{"formula": "α-Al₂O₃", "sg": "R3̄c, rhombohedral", "case": "zinc-on-aluminum substitution (Zn_{Al}), charge +1, spin 1, about C3 symmetry, nucleus: O with 4 Al at 1.87 to 1.99 Å, 2.63 Å from the atom with the most spin, mean of 3 alike", "xc": "DD-PBE0 on HSE06 geometries", "¹⁷O isotropic hyperfine coupling constant [MHz]": -3.51, "electron–nuclear dipolar coupling constant T for ¹⁷O (A∥ = A_iso + 2T) [MHz]": -4.55, "quadrupolar coupling constant χ of oxygen-17 [MHz]": 1.53, "atomic spin population (Voronoi partitioning) [electrons]": 0.050}